RPBE+D3 gives the (010) surface of In2Al2N3P (Cm) (7.0 Å film) an ionization potential (IP) of 5.27 eV.

r2SCAN+rVV10 gives a two-dimensional crystal of orthorhombic chromium(III) oxide chloride (Pmmn, #59) (2-layer slab) an orientationally averaged effective hole mass (harmonic average) of 0.883 m_0 and a maximum local spin moment of 2.436 μ_B.

MACE-MPA-0+D3(BJ) (machine-learned potential) predicts that cubic Ba4 Se3 Te1 (Pm$\bar{3}$m, #221) has a bulk modulus of 40 GPa.

MACE-MPA-0 (machine-learned potential) predicts that a neutral missing O atom (4-fold site) in rhombohedral zinc metasilicate (R32, #155) (40-atom simulation cell, with respect to the elemental phases) has a formation energy of 4.57 eV.

GGA-PBEsol predicts that a neutral missing Nb atom in hexagonal B4 Mo1 Nb1 (P6/mmm, #191) (24-atom supercell) has a N(E) within ~0.4 eV of E$_F$ of 0.361 states/eV per atom.

GGA-PBE predicts that the hexagonal Au1 Zn1 (10$\bar{1}$0) surface (P6$_3$/mmc, #194) (10.5 Å thin film) has a work function Φ of 4.15 eV.

GGA-PBE predicts that luzonite AlGa$_3$As$_4$ (P$\bar{4}$3m, #215) has a formation energy per atom of -0.38 eV/atom.

rev-vdW-DF2 predicts that a sheet of BN (P-6m2) (2 layers) has a nearest-neighbor distance averaged over all atoms of 1.449 Å, a thickness d from the bottommost to the topmost atom of 3.283 Å and an average interlayer spacing of 3.282 Å.

WC predicts that the rock-salt zinc monoxide (001) surface (Fm$\bar{3}$m, #225) (8.5 Å thin film) has a CBM depth below vacuum of 4.41 eV. Experimentally, ZnO (wurtzite, P63mc) has an electron affinity of 4.57 eV (298 K).

DFT-LDA gives Si at the Al position (site 3 of 5) in triclinic Al5 As4 Ga1 Sb2 (P1, #1) (substituted fraction x = 1/10) (remark: doubtful: it includes the strain energy of another functional's geometry) an energy of substitution of 1.65 eV.

PET-OMat-S (machine-learned potential) gives a neutral missing Cl atom in tetragonal Br1 Cl1 K2 (P4/mmm, #123) (32-atom simulation cell, with respect to the elemental phases) a formation energy of 3.94 eV.

PET-OMat-S (machine-learned potential) predicts that the (100) surface of PdNi (Pmmn) (8.1 Å film) has a surface energy of 1.78 J m⁻².

GGA-PBEsol predicts that the (11-20) surface of BaSrF4 (R-3m) (4.3 Å film) has a surface energy of 0.56 J m⁻².

GGA-PBEsol predicts that the CsCl-type MnRh (110) surface (4.2 Å thin film) has a N(E) within ~0.2 eV of E$_F$ of 1.292 states/eV per atom, a spin polarization near the Fermi level of 53.09 % and a maximum local spin moment of 3.619 μ_B.

PBE+D3(BJ) gives a two-dimensional crystal of alpha-vanadia (1-layer) a nearest-neighbor distance averaged over all atoms of 1.695 Å, a thickness d from the bottommost to the topmost atom of 4.385 Å, a lattice parameter along the a axis of 3.566 Å and a cell parameter along the b axis of 11.30 Å.

DFT-LDA predicts that a two-dimensional crystal of trigonal Ga1 In1 Se2 (P$\bar{3}$m1, #164) (1-layer) (remark: doubtful) has a CBM depth below vacuum of 4.77 eV.

DFT-LDA gives tetragonal Cu1 O2 Sn1 (P4mm, #99) (remark: doubtful) a N(E) within ~0.2 eV of E$_F$ of 0.410 states/eV per atom.

GGA-PBEsol predicts that tetragonal Ba2 Ca1 Ge4 O12 Pb1 (I4/mmm, #139) has a formation energy per atom of -2.05 eV/atom.

PW91 gives the rhombohedral Pb4 Se4 Sn1 Te1 (11$\bar{2}$0) surface (R3m, #160) (8.7 Å thin film) (remark: doubtful: it includes the strain energy of another functional's geometry) a surface energy of 0.25 J m⁻².

GGA-PBE gives tetragonal Cr4 Fe3 N2 Ru1 (I4/mmm, #139) (remark: doubtful) a N(E) within ~0.4 eV of E$_F$ of 1.014 states/eV per atom, a spin polarization near the Fermi level of -12.16 % and a maximum local spin moment of 2.516 μ_B.

GGA-PBEsol gives a neutral N interstitial in WC-type NbN (P-6m2) (36-atom cell, N-rich) a formation energy of 4.26 eV.

DFT-LDA gives the MnP-type nickel monosilicide (100) surface (5.1 Å thin film) (remark: doubtful: it includes the strain energy of another functional's geometry) a surface energy of 2.61 J m⁻².

r²SCAN predicts that the (100) surface of Ga3As2P (I-4m2) (10.0 Å film) has a surface energy of 0.78 J m⁻².

GGA-PBE gives a (11-20) film of PtNiAl3 (about 8 Å thick, with Ge for the outermost Al) a work function Φ of 4.67 eV.

PET-OMat-S (machine-learned potential) predicts that a neutral missing Ga atom (next to 1 Ga and 3 Te) in a sheet of Ga2 Se1 Te1 (36-atom simulation cell, with respect to the elemental phases) has a formation energy of 2.17 eV.

GGA-PBEsol gives N at the O position (site 1 of 3) in tetragonal lead zirconate titanate 50/50 (I4mm, #107) (x_N = 8.33%) a total magnetic moment per cell of 0.998 μ_B and a maximum local spin moment of 0.427 μ_B.

DFT-LDA predicts that a neutral missing Si atom (site 1 of 2) in tetragonal Ge1 N8 Si5 (I$\bar{4}$, #82) (28-atom simulation cell, with respect to the elemental phases) has a formation energy of 11.14 eV.

r²SCAN gives high quartz (silicon(IV) oxide) a calculated band-gap energy of 6.25 eV. As measured, SiO2 (quartz, P3121) has a band gap of 9.0 eV (approximate).

GGA-PBEsol gives a neutral missing Au atom (next to 7 In and 1 Sn) in rhombohedral Au2 In3 Sn1 (R3m, #160) (24-atom supercell) a N(E) within ~0.4 eV of E$_F$ of 0.396 states/eV per atom.

DFT-LDA predicts that Hf substituting for Zr in ZrCl3 (P63/mcm) (1 in 6) (remark: doubtful) has a N(E) within ~0.4 eV of E$_F$ of 0.299 states/eV per atom.

GGA-PBEsol gives a neutral missing Te atom (next to 3 Cd and 1 Hg) in trigonal Cd2 Hg1 Se1 Te2 (P3m1, #156) (24-atom simulation cell, with respect to the elemental phases) (remark: doubtful) a formation energy of 1.72 eV.

SevenNet-0 (machine-learned potential) predicts that hexagonal Fe1 Hf1 Pb1 (P$\bar{6}$2m, #189) has an elastic stiffness coefficient c$_{44}$ of 15.94 GPa, a highest Gamma-point phonon wavenumber of the calculated cell of 273.5 cm-1, a ν (Hill average) of 0.382, a polycrystalline P-wave velocity of 3.327 km/s, a transverse elastic wave velocity in the polycrystal of 1.456 km/s and a Debye temperature derived from elastic moduli of 181.8 K.